Calculated properties

Compound; Symmetry; Case; Functional; Remark; Result
(100) Zr4RhGe surface; I422, no. 97; 13.1 Å slab; HISS+SOC; -; vacuum work function 3.10 eV
CoSb2O3Br2; P-1; sheet, 1 layer; DFT-HSE06; not the ground state; valence band maximum below the vacuum level 6.83 eV
Nb5S2; P-1, no. 2; neutral S interstitial, 28-atom simulation cell, S-rich chemical potentials; WC; doubtful: it includes the strain energy of another functional's geometry; defect formation enthalpy ΔH_f -1.02 eV
Sc8Se; P-62m, no. 189; neutral vacant Sc site (12-fold site), supercell of 27 atoms; vdW-DF3-opt2; -; near-Fermi-level density of states (DOS, window half-width ≈ 0.4 eV) 1.280 states/eV per atom
SrCaAg4Al4; Imma, no. 74; -; DFT-r2SCAN; -; "near-Fermi-level density of states (DOS, window half-width ≈ 0.4 eV) 0.474 states/eV per atom; mixing energy relative to SrAg2Al2 and CaAg2Al2 in the P4/nmm structure 0.969 meV/atom"
Au3In4Sn2; P3m1, no. 156; substitutional Mg impurity at the Sn site (site 1 of 2), 1 out of 8; SG4; -; near-Fermi-level density of states (DOS, window half-width ≈ 0.4 eV) 0.332 states/eV per atom
Au6CuInSn8; P-3m1; Bi substituting for Sn (site 2 of 4), 1 in 24; MACE-MPA-0 (machine-learned potential); -; substitution energy E_sub 0.17 eV
La3ScZn4; P4/mmm, no. 123; substitutional Zr impurity at the Sc site, 1 out of 4; r²SCAN+SOC; -; substitution energy E_sub 0.25 eV
La2Zn4GaAl3; P-4m2, no. 115; neutral Ga antisite on the Zn site (site 3 of 3), 30-atom cell, chemical potentials of the pure elements; BLYP; doubtful: it includes the strain energy of another functional's geometry; defect formation enthalpy ΔH_f 0.03 eV
TiMoSi4; C2/m, no. 12; -; PET-OMAD-S (machine-learned potential); -; V/N 13.8 Å³ per atom
V2MoS6; C2/m, no. 12; freestanding sheet, thickness 1 layer; HSE06+D3(BJ); -; near-Fermi-level density of states (DOS, window half-width ≈ 0.2 eV) 0.219 states/eV per atom
Rh3Ga2Al2; R-3m; Pb substituting for Al, 1 in 8; DFT-r2SCAN; -; substitution energy E_sub 2.69 eV